First-principles data

Task: estimate the GGA-PBEsol result for Nb$_3$Au$_2$ (#139) ((001) in-plane biaxial strain of +2.4%, no out-of-plane cell relaxation).
Answer: density of states N(E) averaged over approximately E$_F$ ± 0.2 eV 0.686 states/eV per atom, E$_{strained}$ − E$_{unstrained}$ 25.39 meV/atom and mean in-plane stress (negative in compression) 9.227 GPa